Task: estimate the transition-state theory on r2SCAN+rVV10 result for the reaction AsH3(g) → AsH2* + H* (dissociative adsorption; AsH2 goes to the In atom and H to the As atom) at a threefold atom at the trench's edge and the dimer atom that it bears (bare In and bare As) on bare InAs(001)-β2(2×4) (2.96 nm² cell) (remark: this method missed its lab check on barriers).
Answer: log10(rate/s⁻¹) per free site from the gas at 1 Torr, 400 °C -0.9, log10(rate/s⁻¹) per free site from the gas at 1 Torr, 550 °C -0.2, log10(rate/s⁻¹) per free site from the gas at 1 Torr, 700 °C 0.3, log10 of the rate constant in s⁻¹ from the adsorbed state at 400 °C 5.1, log10 of the rate constant in s⁻¹ from the adsorbed state at 550 °C 6.4 and log10 of the rate constant in s⁻¹ from the adsorbed state at 700 °C 7.2

Task: estimate the transition-state theory on r2SCAN+rVV10 result for the etch step (*N)(*O)2Si(NH2) + HCl(g) → (*O)2SiCl(NH2) + *NH (HCl breaking the Si-N back bond) on amorphous Si2N2O with 1.7 NH2, 3.4 OH and 3.4 NH per nm² (at the Si that starts bonded to O at 1.63, O at 1.64, N at 1.71 and N at 1.72 Å, whose 1.72 Å bond breaks, 1.18 nm² cell) (remark: this method missed its lab check on barriers; its edge-sharing tetrahedra may be unusually reactive; one patch of a glass that a learned potential made; one site of one small amorphous model; the surface is metastable, as it has a lower form).
Answer: log10(r/s⁻¹) for barrier crossing per vacant site from the gas at 1 Torr and 250 °C -2.7 and log10(r/s⁻¹) for barrier crossing per vacant site from the gas at 1 Torr and 600 °C -0.6

Task: estimate the transition-state theory on r2SCAN+rVV10 result for the etch step SF6(g) → 2 F (each on 1 Si) + SF4 (near the surface, with no covalent bond to it), with the surface's Si-Si parted (SF6 breaking its S-F bond) on clean Si(111) (2×2) surface with adatoms and rest atoms (1.54 nm² cell) (remark: not checked against measurements).
Answer: log10(rate/s⁻¹) per free site, from the gas at 1 Torr and 25 °C -2.5, log10(rate/s⁻¹) per free site, from the gas at 1 Torr and 250 °C 0.2, log10(rate/s⁻¹) per free site, from the gas at 1 Torr and 600 °C 1.9, log10 of the rate constant (s⁻¹) from the adsorbed state at 25 °C 3.8, log10 of the rate constant (s⁻¹) from the adsorbed state at 250 °C 8.0 and log10 of the rate constant (s⁻¹) from the adsorbed state at 600 °C 10.3

Q: What does transition-state theory on ωB97M-V//r2SCAN+rVV10 give for the reaction O-TiF3* + H2O → O-TiF2(OH)* + HF (co-reactant's ligand exchange; following O-H* + TiF4 → O-TiF3* + HF; the grafted Ti is bonded to one O and one OH of the surface) on OH-terminated anatase TiO2(001) with 4.7 terminal OH groups per nm² (1.28 nm² cell) (remark: r2SCAN+rVV10 missed its lab check on barriers; the products lie above the transition state)?
A: The log10(rate/s⁻¹) per free site from the gas at 1 Torr, 100 °C is -1.0, the log10(rate/s⁻¹) per free site from the gas at 1 Torr, 200 °C is -0.5, the log10(rate/s⁻¹) per free site from the gas at 1 Torr, 300 °C is -0.2, the log10(rate/s⁻¹) per free site from the gas at 1 Torr, 400 °C is 0.1, the log10 of the rate constant in s⁻¹ from the adsorbed state at 100 °C is 1.3 and the log10 of the rate constant in s⁻¹ from the adsorbed state at 200 °C is 3.5.

Task: estimate the transition-state theory on HSE06-D3(BJ)//r2SCAN+rVV10 result for the etch step (*O)3SiF + H2O(g) → (*O)2SiF(OH) + *OH (H2O breaking the Si-O back bond; once the site has reacted with 1 HF) on bare siloxane-reconstructed α-quartz SiO2(0001) (1.44 nm² cell) (remark: r2SCAN+rVV10 missed its lab check on barriers).
Answer: log10(r/s⁻¹) for barrier crossing per vacant site from the gas at 1 Torr and 25 °C -16.3, log10(r/s⁻¹) for barrier crossing per vacant site from the gas at 1 Torr and 250 °C -8.4, log10(r/s⁻¹) for barrier crossing per vacant site from the gas at 1 Torr and 600 °C -4.1, log10 of the rate constant in s⁻¹ for reaction from the adsorbed state at 25 °C -10.4 and log10 of the rate constant in s⁻¹ for reaction from the adsorbed state at 250 °C -1.2

Q: What does transition-state theory on rev-vdW-DF2//r2SCAN+rVV10 give for the etch step (*N)2(*NH)SiH + H2O(g) → (*N)2SiH(OH)···*NH2 (H2O adding across the Si-N back bond (to *NH)) on β-Si3N4(0001) at 6.0 Si-H/nm² plus 6.0 NH/nm² (1.50 nm² cell) (remark: r2SCAN+rVV10 missed its lab check on barriers)?
A: The log10(r/s⁻¹) for barrier crossing per vacant site from the gas at 1 Torr and 25 °C is -16.8, the log10(r/s⁻¹) for barrier crossing per vacant site from the gas at 1 Torr and 250 °C is -8.9, the log10(r/s⁻¹) for barrier crossing per vacant site from the gas at 1 Torr and 600 °C is -4.6, the log10 of the rate constant in s⁻¹ for reaction from the adsorbed state at 25 °C is -11.9, the log10 of the rate constant in s⁻¹ for reaction from the adsorbed state at 250 °C is -1.8 and the log10 of the rate constant in s⁻¹ for reaction from the adsorbed state at 600 °C is 3.5.

Task: estimate the transition-state theory on r2SCAN+rVV10 result for the reaction NH3(g) + CH3* → NH2* + CH4(g) (exchange with a surface group; the molecule's H atom bonds to the surface group's C atom, and the rest of the molecule stays on the surface) at a surface Ga atom on otherwise clean GaN(10-10) with one Sc placed in the nearest top site of like kind that is not bonded to the site (a neighbouring N bears H, 1.32 nm² cell) (remark: not checked against measurements; the barrier may be largely the molecule's release from another site).
Answer: log10(rate/s⁻¹) per free site from the gas at 1 Torr, 700 °C 0.9, log10(rate/s⁻¹) per free site from the gas at 1 Torr, 900 °C 1.0, log10(rate/s⁻¹) per free site from the gas at 1 Torr, 1100 °C 1.1, log10 of the rate constant in s⁻¹ from the adsorbed state at 700 °C 4.3, log10 of the rate constant in s⁻¹ from the adsorbed state at 900 °C 5.8 and log10 of the rate constant in s⁻¹ from the adsorbed state at 1100 °C 6.8

Q: What does transition-state theory on ωB97M-V//r2SCAN+rVV10 give for the reaction NH3(g) + CH3* → NH2* + CH4(g) (exchange with a surface group; the molecule's H atom bonds to the surface group's C atom, and the rest of the molecule stays on the surface) at a surface Ga atom on +1.5% in-plane-strained GaN(10-10) with no spectator adsorbates (a neighbouring N bears H, 1.35 nm² cell) (remark: not checked against measurements)?
A: The log10(rate/s⁻¹) per free site from the gas at 1 Torr, 700 °C is 1.2, the log10(rate/s⁻¹) per free site from the gas at 1 Torr, 900 °C is 1.3, the log10(rate/s⁻¹) per free site from the gas at 1 Torr, 1100 °C is 1.5, the log10 of the rate constant in s⁻¹ from the adsorbed state at 700 °C is 4.6, the log10 of the rate constant in s⁻¹ from the adsorbed state at 900 °C is 6.1 and the log10 of the rate constant in s⁻¹ from the adsorbed state at 1100 °C is 7.1.